Calculations on RbBiClF6 [Cm] with r2SCAN meta-GGA yield a density of 3.55 g/cm³, an energy above competing phases of 26 meV/atom and a cohesive energy of 3.19 eV/atom.
With r2SCAN+U, we obtain for PbCoF6 [C2/m] a volume of 15.2 Å³/atom.
With r2SCAN+rVV10, we obtain for the iron niobium bromide FeNbBr$_8$ [#63] a volume of 31.3 Å³/atom.
With DFT (PBE), we obtain for ZnTa₅B₄ [P4/m] a density of 13.68 g/cm³, an energy above competing phases of 102 meV/atom, a cohesive energy of 7.25 eV/atom and a states at Fermi level of 0.31 per eV per atom.
With r2SCAN meta-GGA, we obtain for NiNpB₄ [P4/mmm] a formation energy of -0.56 eV/atom.
Calculations on cubic Ca$_2$Sn with the RPA on formation and cohesion (on PBEsol's orbitals) yield a cohesive energy by the RPA of 2.72 eV per atom.
Calculations on the titanium vanadium hydride TiV$_2$H$_6$ [#139] with r2SCAN meta-GGA yield a magnetic moment of 0.00 μB/atom.
Calculations on the thallium mercury hafnium telluride Tl$_2$HgHfTe$_4$ [#121] with r2SCAN meta-GGA yield a magnetic moment of 0.00 μB/atom.
Calculations on BaO$_{23}$Se$_{11}$ [#7] with r2SCAN+rVV10 yield a magnetic moment of 0.00 μB/atom.
Calculations on the thallium mercury telluride Tl$_2$HgTe$_4$ [#82] with r2SCAN+rVV10 yield a magnetic moment of 0.00 μB/atom.
Calculations on the barium bismuth telluride Ba$_2$BiTe [#194] with r2SCAN+rVV10 yield a magnetic moment of 0.00 μB/atom.
Calculations on NiCN2 [Pnnm] with r2SCAN+rVV10 yield a formation energy of 0.08 eV/atom.
Calculations on PdPtTe4 [P-3m1] with r2SCAN meta-GGA yield a density of 8.84 g/cm³, an energy above competing phases of 4 meV/atom, a cohesive energy of 3.52 eV/atom and a states at Fermi level of 0.44 per eV per atom.
Calculations on hexagonal Gd$_2$O$_3$ [#164] with HSE06 hybrid DFT yield a largest atomic moment of 6.85 μB, a magnetisation of 0.00 T and a lead of parallel spins over the best other order of -3 meV per magnetic atom.
Calculations on the hafnium palladium antimonide HfPdSb [#62] with r2SCAN meta-GGA yield a shear modulus of 24 GPa and a Young's modulus of 69 GPa.
Calculations on the manganese ruthenium phosphide MnRuP [#129] with r2SCAN+rVV10 yield a density of 7.19 g/cm³, an energy above competing phases of 97 meV/atom, a cohesive energy of 5.14 eV/atom and a states at Fermi level of 0.43 per eV per atom.